Computed values

cubic NdPdBi (F-43m, #216) / DFT-HSE06 (remark: 4f levels left out) / computed minimum direct band gap 0.77 eV
monoclinic B2TeO6 (P2_1/c, #14) / DFT-r2SCAN / energy above the ground-state hull 114 meV per atom / cohesive energy per atom 5.23 eV per atom / mass density 3.31 g/cm^3 / formation energy per atom including spin-orbit coupling -1.705 eV per atom